First-principles data

Formula	Symmetry	System	Theory	Remark	Result	lab value
Y2Pd5Si2	P4/mmm	neutral Y-site vacancy (VY) (12-fold site), supercell of 36 atoms	GGA-PBEsol	-	DOS within ~0.4 eV of EF 0.444 states/eV per atom	-
Ca4BiTe2I	I4/mmm	neutral H interstitial (H_i), supercell of 32 atoms	GGA-PBEsol	-	maximum host-atom displacement 0.252 Å	-
LuScTa2O8	P2	-	r²SCAN	doubtful	hole effective mass mh* harmonically averaged over directions 2.176 m₀	-
ordered YP0.8Sb0.2	R-3m	C atom occupying a P lattice site (CP) (site 1 of 2), substituted fraction x = 1/12	HSE	-	substitution energy E_sub 3.8 eV	-
BaSn2O3	Imma	(001) surface, 15.4 Å film	r²SCAN	-	VBM depth below vacuum 4.5 eV	-
VPd12Ag3	P4/mmm	-	LDA	-	DOS within ~0.4 eV of EF 1.031 states/eV per atom	-
Sc3NO3	P21/m	(010) surface, 7.8 Å thick film	HSE12	-	theoretical electronic band gap 3.1 eV	-
L21 MgNi2Sb	-	(110) surface, 6.5 Å thick film	GGA-PBEsol	-	electron work function 4.3 eV	-
Sr2Ir2Sn	C2/c	(100) surface, 9.9 Å thick film	HSE	-	theoretical electronic band gap 0.0 eV	-
MgGaAlO4	C2/m	neutral O vacancy (next to 3 Ga and 2 Mg), 42-atom cell, from the pure elements	r²SCAN+D3(BJ)	doubtful: it includes the strain energy of another functional's geometry	energy of formation 5.5 eV	-
HfTiNi2Cu2In2	P-4m2	Sn atom occupying an In lattice site (SnIn) (site 1 of 2), substituted fraction x = 1/8	LDA	doubtful: it includes the strain energy of another functional's geometry	substitution energy E_sub -0.3 eV	-
CaMgAgGa	F-43m	-	LDA	-	theoretical electronic band gap 0.0 eV	-
Cr3As	Pm-3n	neutral H interstitial (H_i), supercell of 32 atoms	HSE	-	DOS within ~0.4 eV of EF 0.542 states/eV per atom	-
BaV3O8	P21/m	-	r²SCAN	-	largest single-site spin moment (m_max) 0.703 μB	-
MoB	I41/amd	(100) surface, 6.2 Å film	HSE	-	DOS within ~0.2 eV of EF 0.398 states/eV per atom	-
Te	Pm-3m	(110) surface, 11.1 Å film	HSE12s+SOC	-	theoretical electronic band gap 0.0 eV	bulk Te (helical chains): band gap 0.33 eV
Mg2HgZnS4	I-42m	Au substituting for Zn, 1 in 5	LDA	-	theoretical largest gap near EF 1.036 eV; theoretical highest occupied to lowest unoccupied eigenvalue gap 0.000 eV	-
Hf3TaNb2C6	C2/m	(010) surface, 9.6 Å thick film	r²SCAN	-	DOS within ~0.2 eV of EF 0.335 states/eV per atom	-
TaW4S8Se2	Cm	-	r²SCAN+D3(BJ)	-	cell length a 12.54 Å; unit-cell parameter b 3.234 Å; lattice constant c 14.42 Å; mass per unit volume 7.879 g/cm³; average nearest-neighbor distance 2.422 Å; interaxial angle β in the conventional cell 106.4 degrees	-
V4C3Si	P63/mmc	-	GFN1-xTB (tight binding)	-	polycrystalline shear modulus in the Voigt-Reuss-Hill approximation 68.67 GPa; aggregate Young's modulus Y (VRH) 180.2 GPa; C11 245.6 GPa; C12 97.81 GPa; C13 125.0 GPa; C33 255.7 GPa	-
Zr3Co2Ga4	C2/m	-	MACE-MPA-0 (machine-learned potential)	-	enthalpy of formation -0.5 eV per atom	-
Au5Ag2In6Sb2	P1	Pb atom occupying an In lattice site (PbIn) (site 4 of 6), substituted fraction x = 1/12	r²SCAN+SOC	doubtful: it includes the strain energy of another functional's geometry	substitution energy E_sub 0.6 eV	-
EuHgPb	P63mc	(10-10) surface, 17.2 Å thick film	HSEsol	-	theoretical electronic band gap 0.0 eV	-
Bi3InSb2Te9	-	neutral Te-site vacancy (VTe) (site 2 of 9) in a sheet, supercell of 30 atoms	r²SCAN+rVV10	doubtful	VBM depth below vacuum 4.7 eV	-